Computed values

LDA gives Ta3C4 [Immm] (on the lattice of Ta3B4) (remark: doubtful: a control may not isolate what it is meant to, or may not be quite as described) an electronic DOS in a window of about ±0.2 eV centered on the Fermi energy of 0.383 states/eV per atom.
EAM (force field) gives FePtAuCu [I-4m2] a K0 of 178 GPa.
vdW-DF-cx predicts that Sr3HfGeO7 [I4mm] has a calculated direct band gap of 3.212 eV.
PET-OMat-S (machine-learned potential) gives BaIrBi2 [Cmcm] a mean atomic volume of 31 Å^3/atom.
SCAN+rVV10 gives Hg2Mg3SSe4 [R3m] a calculated direct band gap of 0.360 eV.
LAK gives NbAu2Zn [Fm-3m] (on the lattice of NbRh2Zn) an electronic DOS in a window of about ±0.2 eV centered on the Fermi energy of 0.472 states/eV per atom and a mean Fermi velocity ⟨vF⟩ of 4.939 10⁵ m/s.
PBEsol gives LaInAl2O6 [R32] a me* of 0.34 mₑ.
r²SCAN+D3(BJ) gives C4H6O2Se2 [P-1] (on the lattice of C4H6O2S2) (remark: doubtful) a me* of 3.42 mₑ.
BEEF-vdW gives Mn4CdGaC2 [P-6m2] (on the lattice of Mn4ZnGaC2) a total magnetic moment per atom of 1.0 Bohr magnetons per atom.
WC gives Cu2Sb2O2SSe [P4mm] (remark: doubtful: it includes the strain energy of another functional's geometry) an enthalpy of formation of -0.6 eV/atom.
r2SCAN predicts that TaNbN2 [Cm] has an electronic DOS in a window of about ±0.2 eV centered on the Fermi energy of 0.250 states/eV per atom.
HSE06 gives Au3Mg [I4/mmm] (-1% uniaxial strain along [001]) an electronic DOS in a window of about ±0.2 eV centered on the Fermi energy of 0.246 states/eV per atom, a mean Fermi velocity ⟨vF⟩ of 14.13 10⁵ m/s, a strain energy Es of 0.331 meV/atom and an axial stress under uniaxial loading (tensile positive) of -0.593 GPa.
SevenNet-0 (machine-learned potential) gives HfZr5N6 [P-62m] a lowest zone-center optical phonon frequency (negative if imaginary) of 93.02 cm⁻¹.
HSE06 predicts that Mg2Cd3S2Te3 [R3m] has a calculated bandgap of 1.3 eV.
r2SCAN gives Cs2TeO2F4 [I4/mmm] a D_calc of 4.289 g/cm^3, an average nearest-neighbor distance ⟨dNN⟩ of 2.181 Å, a unit-cell edge length a of 6.266 Å, a cell length c of 9.889 Å and an average distance from the Cs site to its 8 nearest neighbors of 3.267 Å.
r2SCAN predicts that Cu2ZnPbS2Se2 [P1] has a mean atomic volume of 22 Å^3/atom.